We ran rev-vdW-DF2 on Mo((CH3)3CN)2(NH) adsorbed on Mo/N-terminated β-Mo2N(001) (remark: this method missed its lab check) and found that its formation energy w.r.t. Mo(s) + CH4(g) + NH3(g) + H2(g) is 2.77 eV. We ran r2SCAN meta-GGA on an H atom (neighbours Zn at 1.75 Å (which has 4 O), In at 1.85 Å (4 O); nearest O at 2.37 and 2.67 Å) at interstitial H (charge -1; as H on metal; nearest metals Zn at 1.8 Å, In at 1.8 Å, In at 2.6 Å, In at 3.2 Å and Ga at 3.3 Å) in non-crystalline InGaZnO4 (remark: such values missed their lab check, which had only other elements; a learned potential made the glass; usually not the lowest form at this charge; includes a lasting rearrangement of the glass) and found that its C_Q (e²qQ/h) of ²H is 0.048 MHz and its electric field gradient asymmetry parameter is 0.66. When Si-substituted Pca2₁ ZrO2, 6.25% of cation sites (film orientation (001), biaxial strain -3%, alloy model: one Zr30Si2O64 SQS, domain state: single, tensor axes: 1 = long axis, 3 = P direction from the fluorite reference) is calculated with DFT (PBEsol) (remark: not checked against measurements), the elastic tensor component C44 is 81 GPa, the elastic tensor component C55 is 91 GPa and the elastic tensor component C66 is 130 GPa. When an N atom (bonded to O, and to 3 Ru of the surface) of intact adsorbed NO on bare Ru(0001) (coverage 0.99 per nm²) is calculated with RPBE ΔSCF on r²SCAN+rVV10 geometries, the N 1s binding energy (referenced to the Fermi level, calibrated to one measured line) is 399.81 eV. When an O(Si) center in diamond cubic silicon (Fd-3m, No. 227) (defect charge -1, 1 unpaired spin, O shifted off its lattice site, akin to an interstitial-vacancy complex, no phonon scattering by electrons or holes, 1E20 defects/cc) is calculated with PBEsol (partly with r²SCAN force constants) + T-matrix and Boltzmann transport (remark: the same calculation in r2SCAN missed its lab check on dopants that give free carriers; leaves out scattering by the defect's spin or reorientation; from a small supercell, whose images affect the defect strongly; rough, as an atom is too loosely held to be harmonic; sensitive to a small gap between the defect's levels), the mean phonon-defect scattering rate τ⁻¹ at 1 THz from the mass perturbation VM alone is 0.0059 ns⁻¹, the mean phonon-defect scattering rate τ⁻¹ at 1.5 THz from the mass perturbation VM alone is 0.031 ns⁻¹, the mean phonon-defect scattering rate τ⁻¹ at 2 THz from the mass perturbation VM alone is 0.11 ns⁻¹, the mean phonon-defect scattering rate τ⁻¹ at 3 THz from the mass perturbation VM alone is 1.1 ns⁻¹, the mean phonon-defect scattering rate τ⁻¹ at 4 THz from the mass perturbation VM alone is 6.2 ns⁻¹ and the mean phonon-defect scattering rate τ⁻¹ at 6 THz from the mass perturbation VM alone is 16 ns⁻¹. We ran r2SCAN meta-GGA on wurtzite GaN:Ge with 12.5% cation-site substitution and 4.17% of cation sites vacant for charge compensation (zero pressure, one Ga40Ge6N48 SQS) (remark: the same calculation in HSE06 missed its lab check) and found that its calculated Eg (counting any defect levels) is 1.2 eV. We ran vdW-DF2 on W(CO)6 adsorbate on the Ti-terminated face of bare TiN(111) (molecular adsorbate, areal density 1.08 nm⁻²) and found that its shortest adsorbate–surface W–Ti distance is 2.75 Å. When w-GaN:B with B at 8.33% of cation sites (Ga44B4N48 SQS (one configuration), (0001) film strained biaxially by +1%, homogeneous +P to -P or reverse switching through the layered hexagonal structure) is calculated with DFT-LDA, the ferroelectric polarization Ps along c, half of the total reversal 2P_s is 136.9 μC/cm2. We ran r²SCAN+rVV10 on a shorted capacitor of polar (Pca21) ZrO2 (111) between W-ended WN(0001) electrodes (6 cation planes thick, NiAs-type WN strained to fit the film, abrupt single-domain model, polarization counted from cubic fluorite, planes counted from the interface that the polarization points away from) (remark: not checked against measurements) and found that its out-of-plane polar off-centering of cations relative to anions in cation plane 1 is 0.20 Å, its out-of-plane polar off-centering of cations relative to anions in cation plane 2 is 0.21 Å, its out-of-plane polar off-centering of cations relative to anions in cation plane 3 is 0.20 Å, its out-of-plane polar off-centering of cations relative to anions in cation plane 4 is 0.20 Å, its out-of-plane polar off-centering of cations relative to anions in cation plane 5 is 0.20 Å and its out-of-plane polar off-centering of cations relative to anions in cation plane 6 is 0.23 Å. We ran scalar-relativistic MP2 on the isolated neutral Al–V diatomic system (lowest electronic state found, classical scattering, repulsive part of the potential, vs. center-of-mass energy) (remark: not checked against measurements) and found that its MTCS at 100 eV is 3.08 Å², its MTCS at 300 eV is 1.74 Å², its MTCS at 1000 eV is 0.772 Å² and its MTCS at 3000 eV is 0.347 Å². We ran ωB97M-V/SMD//B3LYP-D4 with no outer waters on aqueous [ReO2F2(OH)(H2O)] (distorted octahedral, singlet) and found that its IAO net charge q(Re) is 2.34 e, its average net charge per F ligand from IAO population analysis is -0.57 e, its average partial charge on an oxo oxygen atom from intrinsic atomic orbital analysis is -0.52 e, its sum of IAO atomic charges over the OH ligand is -0.31 e, its q_IAO(H2O ligand) is 0.15 e and its IAO partial charge of the most positively charged hydrogen atom is 0.443 e. When Ti at the Σ = 9 (221)[1-10] symmetric tilt grain boundary in fcc Rh (substitutional at Rh site, 1.15 solute atoms/nm²) is calculated with PBEsol + Landauer transport (remark: the same calculation in r2SCAN missed its lab check on pure metals' clean boundaries; may not be converged), the excess specific resistance relative to the clean boundary is 0.053 fΩ m², the Sharvin-corrected specific resistance is 0.460 fΩ m², the mean probability of electron backscattering at the interface is 50.8 % and the G/A (Landauer) is 1.104 ×10¹⁵ S/m².